- hydroxylated (0001) surface of α-quartz SiO2 (geminal silanols, 9.7 OH/nm²), ordered monolayer of the aminosilane C22H49NSi (O-H* + R-SiMe2(NMe2) → O-SiMe2R* + HNMe2, R = octadecyl), 3.25 molecules per nm², 2 per cell: rev-vdW-DF2 (remark: this kind of calculation missed its lab check; such tilts were far too large) average inclination of the tails to the substrate normal 54 deg